DFT results

the gas-phase dissociative ionization e⁻ + BMe(PH3) → BMe + PH3⁺ + 2 e⁻ was studied in PBE0-D3(BJ)//ωB97X-D3(BJ) (remark: not checked against measurements; a ground state's spin is unsure), where its thermochemical threshold energy at 0 K equals 10.39 eV.
the reaction Co(CH3CH(CH3)NCHCNCH(CH3)CH3)(iPr-dad)* → Co(iPr-dad)* + CH3CH(CH3)NCHCNCH(CH3)CH3* on Co/Si-terminated CoSi(100) (iPr-dad: 1,4-diisopropyl-1,4-diazabutadiene) was studied in harmonic transition-state theory on rev-vdW-DF2 (remark: this method missed its lab check on barriers; the saddle has no imaginary mode on a rigid slab; close to its periodic image, so may depend on the cell's size; the barrier may be too low, as DFT didn't follow the whole path), where its log10 of the forward rate constant in s⁻¹ (200 °C) equals 4.8, its log10 of the forward rate constant in s⁻¹ (300 °C) equals 6.3, its log10 of the forward rate constant in s⁻¹ (400 °C) equals 7.3 and its log10 of the backward rate constant in s⁻¹ (300 °C, per site at unit coverages) equals -0.2.
the reaction cyclo[CH2CH2CH2CH2CH2CH]* → cyclo[CH2CH2CH2CH2CHCH]* + H* on Si-terminated hexagonal MoSi2(10-11) was studied in harmonic transition-state theory on RPBE//rev-vdW-DF2, where its log10 of the forward rate constant in s⁻¹ (200 °C) equals -1.8, its log10 of the forward rate constant in s⁻¹ (300 °C) equals 0.8, its log10 of the forward rate constant in s⁻¹ (400 °C) equals 2.7 and its log10 of the backward rate constant in s⁻¹ (300 °C, per site at unit coverages) equals -1.0.
Within ωB97M-V//PBE0-D3(BJ), the gas-phase reaction SnH3(tBu) → SnH3 + tBu is found to have a bond dissociation enthalpy at 298 K of 244.4 kJ/mol, a Gibbs energy of reaction at 298 K and 1 bar of 189 kJ/mol, a Gibbs energy of reaction at 500 K and 1 bar of 152 kJ/mol and a Gibbs energy of reaction at 700 K and 1 bar of 115 kJ/mol.
Ta6Ga5 intermetallic (space group P63/mmc) (r²SCAN geometry) was studied in DFT-r2SCAN, where its ballistic conductance per area (across the (0001) plane) equals 0.386 ×10¹⁵ S/m², its ballistic conductance per area (across the (10-10) plane) equals 0.323 ×10¹⁵ S/m², its ballistic conductance per area (across the (11-20) plane) equals 0.323 ×10¹⁵ S/m² and its ballistic conductance per area (across the (10-11) plane) equals 0.378 ×10¹⁵ S/m².
monoclinic (P21/c) HfO2 with Al on 6.25% of the cation sites, Ti on 3.12% of the cation sites and compensating vacancies on 1.56% of the O sites (stress-free, one quasi-random Hf29Al2TiO63 cell) was studied in r2SCAN+rVV10, where its effective coordination number of Al equals 5.2, its mean bond length of Al equals 1.923 Å, its effective coordination number of Hf equals 6.5, its mean bond length of Hf equals 2.115 Å, its effective coordination number of Ti equals 5.1 and its mean bond length of Ti equals 1.960 Å.
Within r2SCAN+rVV10, the etch step (*O)Si(CH3)3 + COF2(g) → (*O)SiF(CH3)2 + CH3(COF)(g) (COF2 replacing CH3) on trimethylsilylated α-cristobalite SiO2(101) with 2.4 OSiMe3 and 2.4 OH per nm² (1.63 nm^2 surface supercell) (remark: this method missed its lab check on barriers; the saddle may be that of another motion) is found to have an activation barrier (from the adsorbed state) of 1.61 eV, a transition-state energy (relative to the separated reactants) of 1.25 eV, a reverse barrier (from the adsorbed products) of 3.80 eV and an overall barrier (largest rise from any state to a later one, desorption included) of 1.61 eV.
Within DFT-r2SCAN, V migration by the interstitial mechanism in monoclinic HfO2 (space group P21/c) (path: the lowest for long-range travel along one line, charge +2) (remark: a rival form or path lies close; the supercell may bias an open shell's anisotropy; it may have changed its form; not checked against measurements) is found to have a migration barrier at +2% biaxial strain in the (001) plane of 2.248 eV.
Hexafluoroacetylacetone (enol) adsorbed on pristine Mo(110) (simulation cell cross-section 1.12 nm²) was studied in r2SCAN+rVV10, where its change in the cell's dipole moment on adsorption (positive if its positive end points outward) equals 0.05 e Å, its change in work function on adsorption equals -0.12 eV, its zero-point correction to the adsorption energy equals -0.05 eV and its harmonic entropy of adsorption (250 °C, 1 bar) equals -220 J/(mol K).
Within rev-vdW-DF2, SiBr4 adsorbed on bare Ir(111) (coverage 0.98 per nm², reacted: split into SiBr2 (on Ir) and 2 × Br (on Ir), 2 Br-Si bonds opened) (remark: the same calculation in r2SCAN+rVV10 missed its lab check; other products may be lower) is found to have a reactive adsorption energy from the gas (negative if exothermic) of -3.01 eV.
a free-standing (112) film of 8 cation layers cut from tetragonal (P42/nmc) ZrO2 (indexed on a 3.6 × 3.6 × 5.2 Å cell, with 2 × (O replaced by 2 F) on each face per 37 Å² cell) was studied in r2SCAN+rVV10 (remark: not checked against measurements; the k-mesh can miss a band edge), where its ionisation energy (mean of both faces) equals 9.51 eV, its electron affinity (mean of both faces) equals 4.71 eV and its computed band gap (counting any surface states) equals 4.80 eV.
Within ωB97X-D3(BJ), gaseous Si3H8⁺ (doublet, cation of: trisilane) is found to have a Si-H distance (center to ligand) of 1.473 Å, a Si-Si distance (center to ligand) of 2.435 Å, a H-Si-H angle (at the central atom) of 115 degrees, a smallest H-Si-Si angle (at the central atom) of 112 degrees, a largest H-Si-Si angle (at the central atom) of 116 degrees and a Si-Si-Si angle (at the central atom) of 82 degrees.
The reaction B-N + H2O → B-OH + H-N of one molecule with one B-N bond in amorphous SiBCN with 8% H (modelled as Si28B24N54C8H10) (at one 1.49 Å bond picked as typical, with the attacked B bonded to 2 N and 1 C, and the leaving N to 1 B and 2 Si at angles of 104° and 129° to the bond) was studied in rev-vdW-DF2 on r2SCAN+rVV10 geometries (remark: barely checked against measurements; the glass is a bond-switching model; this glass's gap and easiest reactions may be those of defects; probably about 0.2 eV too low, to judge by coupled cluster on molecules), where its transition-state energy (relative to the free gas and the empty glass) equals 0.91 eV and its activation barrier (from the molecule's lowest state beside the bond) equals 1.61 eV.
Within a mean-field microkinetic model on r2SCAN+rVV10//rev-vdW-DF2 (worse than guessing on published processes), thermal ALD of RuAl on Al-terminated RuAl(100) from Ru(acac)2(CO)2, then Al(N(CH3)2)3, then H2 (doses: 10 Pa for 2 s then 100 Pa for 10 s then 100 Pa for 10 s, with 5 s purges, acac: acetylacetonate) (remark: this model missed its lab check; the model has no sink for the precursor's carbon, so any that stays limits growth; saturation is unsure, as dense layers rebuild the surface; no growth of RuAl, with solid C favoured; that may be false, as this functional puts deposition too far uphill) is found to have a net Al growth per cycle (200 °C) of 0.00 atoms/nm² and a net Ru growth per cycle (200 °C) of 0.00 atoms/nm².
a 3C-SiC crystal (F-43m) with 3.0×10²¹ indium atoms per cubic centimeter incorporated on 6.25% of its silicon sites (periodic charge-neutral doping, pristine r2SCAN lattice constants, SOC not included) was studied in TASK on r2SCAN geometries (remark: the same calculation in HSE06 missed its lab check), where its computed change in the band gap (undoped host with as many holes in jellium) equals 0.082 eV, its optical effective mass (undoped host with as many holes in jellium) equals 0.704 m_e and its unscreened plasma energy (undoped host with as many holes in jellium) equals 2.43 eV.
Within transition-state theory on HSE06-D3(BJ)//r2SCAN+rVV10 (no better than guessing on published processes), the initial uptake of bis(ethylcyclopentadienyl)ruthenium after the inhibitor (dimethylamino)trimethylsilane (100 Pa; a layer with a one-molecule gap in each cell wherever it stays, which leaves SiOCH with none) on amorphous WO3 with 4.1 OH per nm² (a model of tungsten's native oxide) versus methylated amorphous SiO2 (a model of SiOCH), with 2.8 Si-CH3 and 1.4 OH per nm² (precursor partial pressure 10 Pa) (remark: r2SCAN+rVV10 missed its lab check on sticking probabilities; first steps on ideal surfaces, not a film's selectivity; one patch of a glass that a learned potential made; the limits are for a further step that takes 1 s or no time; the slab may have a lower form; this approach missed its lab check on selectivity; uptake on SiOCH may be too high; uptake on oxidised W may be too low) is found to have a lower limit of log10 of the uptake rate on oxidised W over that on SiOCH (150 °C) of -13.2 and a upper limit of log10 of the uptake rate on oxidised W over that on SiOCH (150 °C) of -9.9.
Within r2SCAN+rVV10, 2L PtSe2 with parallel AbC BcA stacking (stacking order: bottom → top, anions: uppercase) (remark: not checked against measurements) is found to have an energy relative to AbC AbC stacking of 18.03 meV per unit cell.
D513 Ni2Al3(11-20) roughened by a half-monolayer strip of its own atoms between two straight steps (steps about 13.9 Å apart, 135 Å² surface cell) was studied in r2SCAN + Boltzmann transport (remark: this method missed its lab check on pure metals), where its diffuseness 1 - p of electron scattering (share of drift momentum lost, 0 if specular) equals 0.362, its added resistivity times thickness per surface of a thick film (averaged over current directions) equals 11.01 μΩ cm nm, its added resistivity times thickness per surface of a thick film (current along [0001], parallel to the steps) equals 7.28 μΩ cm nm and its added resistivity times thickness per surface of a thick film (current along [1-100], across the steps) equals 14.62 μΩ cm nm.
Within ωB97M-V without VV10//ωB97X-D3(BJ), gaseous Nb(OH) (name: hydroxoniobium) is found to have a dipole moment of 1.44 D.
the gas-phase dissociative electron attachment e⁻ + TaCl4(OEt) → TaCl4⁻ + OEt was studied in PBE0-D3(BJ)//ωB97X-D3(BJ) (remark: not checked against measurements; a ground state's spin is unsure; a structure keeps a stray imaginary mode), where its thermochemical threshold energy at 0 K equals 2.15 eV.
Within r2SCAN+rVV10, a C atom (in C6H16NSi; bonded to H, N and 2 C; one of 2 alike) of reacted SiH3(NiPr2) (split into C6H16NSi (on Cu) and H (on Cu)) on bare Cu(111) surface (adsorbate coverage of 1.14 per nm²) (remark: other products may be lower) is found to have a bond length C-H of 1.09 Å, a bond length C-N of 1.47 Å, a bond length C-C of 1.53 Å and a height above the adsorbate-free surface's top heavy atom of 4.4 Å.
Within PBE0-D3(BJ)/SMD//B3LYP-D4, Si–Si bond cleavage by HF in water at the (100)-like Si(OH)F-Si edge site of the H-terminated Si10 cage cluster (associative attack at 1 molar etchant, with 3 more water molecules included explicitly) (remark: this method missed its lab check) is found to have a Gibbs energy barrier at 25 °C (largest rise from the reactants or any minimum reached first) of 57.2 kJ/mol and a log10 of the Eyring rate per bond in s⁻¹ (25 °C, 1 mol/L of etchant) of 2.8.
substitutional defect Bi_O in an unsupported BiOCl sheet one monolayer thick was studied in r2SCAN+rVV10 (remark: the same atoms are lower as another defect; such values missed their lab check), where its transition level above valence band (+1/-1) equals 1.97 eV, its transition level below conduction band (+1/-1) equals 1.23 eV and its transition level relative to the vacuum level (+1/-1) equals -5.74 eV.
ZrZn22 intermetallic (space group Fd-3m) was studied in RPBE//rev-vdW-DF2 (remark: not checked against measurements), where its harmonic free energy of formation at 200 °C equals -0.058 eV/atom, its harmonic free energy of formation at 300 °C equals -0.058 eV/atom and its harmonic free energy of formation at 400 °C equals -0.057 eV/atom.